Relaxed structures from a DFT study of Si on Al's site next to a vacancy of Al in Al2O3 (R-3c)

They can include metastable forms, forms that only their symmetry keeps from distorting, and reference structures, such as a clean host or a free molecule. Many lattices were held, and may come from another functional. Learned potentials proposed many of the starting structures, and made any amorphous part.

A supercell with the defect (30 Al, 48 O and 1 Si atoms, charge +1, net moment 3 μB), relaxed in r2SCAN:
79
Lattice="4.7596 8.2438 0 9.5191 0 0 4.7596 -2.7479 -8.6642" pbc="T T T"
Al 9.52 0.001 -8.414
Al 14.298 -0.003 -8.427
Al 11.886 4.108 -8.427
Al 16.653 4.14 -8.427
O 5.677 -1.373 -7.579
O 12.643 -0.123 -7.625
O 14.999 1.493 -7.577
O 8.063 2.768 -7.624
O 12.83 2.753 -7.576
O 10.25 4.013 -7.579
O 15.007 4.002 -7.576
O 12.609 5.601 -7.625
O 17.389 5.605 -7.58
O 10.436 -1.359 -7.532
O 7.885 -0.113 -7.528
O 10.237 1.476 -7.533
Al 7.122 1.388 -6.774
Al 11.917 1.383 -6.778
Al 14.275 5.478 -6.777
Al 9.519 5.496 -6.737
Al 7.074 -1.362 -6.28
Al 11.919 -1.438 -6.281
Al 14.278 2.749 -6.28
Al 9.563 2.796 -6.281
O 8.687 -1.684 -5.437
O 4.04 -1.489 -5.415
O 6.422 0.113 -5.39
O 11.395 0.122 -5.436
O 13.355 1.359 -5.409
O 8.477 1.563 -5.433
O 6.422 2.641 -5.409
O 11.167 2.624 -5.39
O 8.785 4.243 -5.415
O 13.539 4.246 -5.408
O 10.969 5.486 -5.416
O 15.729 5.506 -5.39
Al 4.76 -0.001 -4.545
Al 7.137 4.123 -4.546
Al 11.897 4.123 -4.546
Al 9.518 5.495 -4.082
Al 7.191 1.301 -4.033
Al 11.809 1.366 -4.031
Al 14.318 5.581 -4.03
O 3.296 0.006 -3.239
O 5.495 1.258 -3.237
O 7.864 2.854 -3.238
O 12.62 2.858 -3.238
O 5.681 4.131 -3.237
O 10.443 4.127 -3.234
O 7.871 5.379 -3.234
O 12.635 5.387 -3.239
O 10.241 6.982 -3.234
O 8.047 -0.004 -3.119
O 10.251 1.278 -3.118
O 15.017 6.975 -3.119
Al 4.759 2.748 -2.409
Al 9.514 2.764 -2.393
Al 7.154 6.864 -2.391
Al 11.886 6.858 -2.391
Si 9.521 0 -2.139
Al 4.756 0.01 -1.914
Al 7.132 4.114 -1.914
Al 11.91 4.119 -1.914
O 1.567 -0.1 -1.125
O 8.823 1.406 -1.127
O 4.023 1.493 -1.071
O 6.218 2.738 -1.071
O 4.041 4.014 -1.071
O 8.795 3.991 -1.077
O 11.185 5.618 -1.077
O 8.581 6.877 -1.076
O 13.41 6.937 -1.126
O 6.384 -0.116 -1.038
O 10.99 2.773 -1.035
O 6.429 5.586 -1.037
Al 2.363 1.352 -0.265
Al 7.166 1.369 -0.265
Al 4.753 5.521 -0.265
Al 9.519 5.496 -0.256

A supercell with the defect (30 Al, 48 O and 1 Si atoms, charge +1, net moment 3 μB), relaxed in HSE06:
79
Lattice="4.7596 8.2438 0 9.5191 0 0 4.7596 -2.7479 -8.6642" pbc="T T T"
Al 9.519 0 -8.407
Al 14.293 -0.004 -8.43
Al 11.887 4.112 -8.431
Al 16.655 4.137 -8.43
O 5.673 -1.372 -7.581
O 12.641 -0.126 -7.624
O 14.993 1.492 -7.575
O 8.067 2.768 -7.624
O 12.831 2.758 -7.575
O 10.253 4.016 -7.581
O 15.01 3.997 -7.575
O 12.606 5.605 -7.624
O 17.389 5.602 -7.581
O 10.432 -1.36 -7.522
O 7.885 -0.111 -7.52
O 10.239 1.474 -7.523
Al 7.114 1.391 -6.783
Al 11.925 1.389 -6.785
Al 14.276 5.467 -6.785
Al 9.519 5.496 -6.737
Al 11.925 -1.452 -6.291
Al 7.059 -1.358 -6.291
Al 14.279 2.749 -6.269
Al 9.574 2.81 -6.291
O 8.681 -1.689 -5.433
O 4.039 -1.49 -5.416
O 6.423 0.114 -5.387
O 11.401 0.12 -5.433
O 13.344 1.354 -5.411
O 8.477 1.571 -5.432
O 6.435 2.633 -5.412
O 11.167 2.623 -5.387
O 8.788 4.241 -5.417
O 13.54 4.257 -5.412
O 10.97 5.49 -5.417
O 15.729 5.506 -5.387
Al 4.755 -0.001 -4.547
Al 7.141 4.119 -4.548
Al 11.9 4.127 -4.548
Al 9.518 5.496 -4.08
Al 7.178 1.297 -4.013
Al 11.812 1.379 -4.013
Al 14.327 5.569 -4.013
O 3.294 0.007 -3.237
O 5.489 1.258 -3.234
O 7.865 2.851 -3.237
O 12.623 2.863 -3.235
O 5.684 4.125 -3.235
O 10.445 4.128 -3.236
O 7.87 5.377 -3.235
O 12.637 5.388 -3.237
O 10.24 6.984 -3.235
O 8.05 -0.002 -3.117
O 10.252 1.274 -3.116
O 15.014 6.974 -3.116
Al 4.759 2.748 -2.402
Al 9.517 2.76 -2.394
Al 7.15 6.865 -2.393
Al 11.889 6.863 -2.394
Si 9.519 0 -2.142
Al 4.754 0.009 -1.912
Al 7.135 4.113 -1.912
Al 11.91 4.122 -1.912
O 1.565 -0.102 -1.125
O 8.825 1.405 -1.126
O 4.022 1.493 -1.068
O 6.217 2.737 -1.067
O 4.042 4.014 -1.068
O 8.795 3.991 -1.077
O 11.184 5.62 -1.077
O 8.58 6.877 -1.076
O 13.41 6.94 -1.125
O 6.382 -0.116 -1.036
O 10.99 2.776 -1.035
O 6.429 5.583 -1.036
Al 2.36 1.354 -0.272
Al 7.167 1.367 -0.272
Al 4.753 5.524 -0.271
Al 9.519 5.496 -0.255

A supercell with the defect (30 Al, 48 O and 1 Si atoms, charge +1, net moment 3 μB), relaxed in PBEsol:
79
Lattice="4.7596 8.2438 0 9.5191 0 0 4.7596 -2.7479 -8.6642" pbc="T T T"
Al 9.52 0.001 -8.42
Al 14.304 0 -8.413
Al 11.888 4.102 -8.415
Al 16.649 4.141 -8.413
O 5.682 -1.375 -7.578
O 10.445 -1.362 -7.556
O 7.879 -0.121 -7.551
O 12.645 -0.121 -7.627
O 10.235 1.485 -7.556
O 15.008 1.497 -7.577
O 12.829 2.744 -7.576
O 8.061 2.768 -7.625
O 10.247 4.01 -7.577
O 15 4.009 -7.577
O 12.609 5.597 -7.625
O 17.389 5.61 -7.579
Al 7.139 1.379 -6.768
Al 11.903 1.369 -6.767
Al 14.272 5.496 -6.767
Al 9.521 5.495 -6.74
Al 7.102 -1.367 -6.26
Al 11.909 -1.412 -6.26
Al 14.277 2.75 -6.281
Al 9.546 2.776 -6.263
O 8.705 -1.663 -5.439
O 4.044 -1.49 -5.414
O 6.422 0.114 -5.394
O 11.367 0.124 -5.437
O 13.366 1.37 -5.406
O 8.482 1.539 -5.436
O 6.408 2.646 -5.402
O 11.165 2.624 -5.393
O 8.782 4.245 -5.413
O 13.546 4.231 -5.399
O 10.967 5.483 -5.414
O 15.731 5.505 -5.395
Al 4.764 0.002 -4.553
Al 7.133 4.128 -4.552
Al 11.898 4.117 -4.552
Al 7.205 1.314 -4.062
Al 11.804 1.342 -4.06
Al 9.518 5.495 -4.084
Al 14.302 5.595 -4.06
O 3.301 0.003 -3.239
O 5.502 1.257 -3.242
O 7.862 2.859 -3.237
O 12.613 2.85 -3.242
O 5.678 4.142 -3.241
O 10.444 4.127 -3.233
O 7.872 5.38 -3.233
O 12.633 5.383 -3.241
O 10.242 6.981 -3.235
O 8.045 0.001 -3.111
O 10.249 1.276 -3.115
O 15.015 6.981 -3.118
Al 4.759 2.75 -2.422
Al 9.51 2.772 -2.392
Al 11.881 6.845 -2.392
Al 7.161 6.863 -2.39
Si 9.527 0.001 -2.109
Al 4.757 0.013 -1.918
Al 7.129 4.116 -1.915
Al 11.91 4.114 -1.915
O 1.563 -0.096 -1.125
O 8.823 1.397 -1.129
O 4.024 1.493 -1.078
O 6.218 2.738 -1.078
O 4.04 4.013 -1.079
O 8.794 3.989 -1.075
O 11.188 5.618 -1.075
O 8.582 6.879 -1.075
O 13.419 6.938 -1.129
O 6.393 -0.118 -1.044
O 10.984 2.77 -1.038
O 6.431 5.593 -1.043
Al 2.368 1.357 -0.255
Al 7.161 1.372 -0.256
Al 4.758 5.514 -0.257
Al 9.519 5.497 -0.254

A supercell with the defect (30 Al, 48 O and 1 Si atoms, charge +1, net moment 3 μB), relaxed in RPBE:
79
Lattice="4.7596 8.2438 0 9.5191 0 0 4.7596 -2.7479 -8.6642" pbc="T T T"
Al 9.52 0.001 -8.419
Al 14.303 0.001 -8.413
Al 11.888 4.103 -8.415
Al 16.648 4.141 -8.412
O 5.677 -1.374 -7.578
O 10.439 -1.361 -7.552
O 12.646 -0.118 -7.623
O 10.238 1.48 -7.553
O 15.01 1.493 -7.575
O 12.825 2.745 -7.574
O 8.058 2.767 -7.62
O 10.25 4.014 -7.577
O 15.003 4.012 -7.575
O 12.611 5.596 -7.621
O 17.39 5.605 -7.578
O 7.882 -0.115 -7.547
Al 7.139 1.38 -6.764
Al 11.904 1.37 -6.765
Al 14.272 5.496 -6.764
Al 9.52 5.495 -6.739
Al 7.1 -1.363 -6.261
Al 11.907 -1.414 -6.262
Al 14.277 2.75 -6.277
Al 9.55 2.775 -6.264
O 8.708 -1.64 -5.432
O 4.039 -1.486 -5.413
O 6.42 0.111 -5.392
O 11.346 0.117 -5.43
O 13.365 1.367 -5.407
O 8.501 1.523 -5.43
O 6.41 2.646 -5.404
O 11.164 2.627 -5.392
O 8.781 4.239 -5.413
O 13.544 4.233 -5.4
O 10.972 5.485 -5.414
O 15.734 5.505 -5.393
Al 4.763 0.002 -4.553
Al 7.133 4.126 -4.552
Al 11.899 4.118 -4.552
Al 7.205 1.31 -4.059
Al 11.803 1.345 -4.057
Al 9.518 5.495 -4.083
Al 14.305 5.595 -4.058
O 3.296 0.004 -3.24
O 5.504 1.261 -3.242
O 12.616 2.847 -3.242
O 7.865 2.853 -3.238
O 5.674 4.141 -3.241
O 10.44 4.128 -3.233
O 7.874 5.382 -3.233
O 12.636 5.388 -3.242
O 10.244 6.978 -3.234
O 8.046 -0.006 -3.123
O 10.244 1.28 -3.125
O 15.021 6.983 -3.128
Al 4.76 2.75 -2.421
Al 9.51 2.771 -2.393
Al 11.882 6.847 -2.391
Al 7.161 6.863 -2.39
Si 9.526 0.001 -2.118
Al 4.757 0.013 -1.918
Al 7.129 4.116 -1.915
Al 11.91 4.114 -1.915
O 1.562 -0.092 -1.127
O 8.82 1.394 -1.13
O 4.022 1.489 -1.077
O 6.222 2.738 -1.077
O 4.038 4.017 -1.078
O 8.791 3.992 -1.074
O 11.186 5.614 -1.074
O 8.586 6.88 -1.074
O 13.422 6.937 -1.13
O 6.391 -0.115 -1.044
O 10.988 2.769 -1.038
O 6.428 5.59 -1.043
Al 2.367 1.356 -0.256
Al 7.162 1.371 -0.256
Al 4.758 5.515 -0.257
Al 9.519 5.497 -0.252
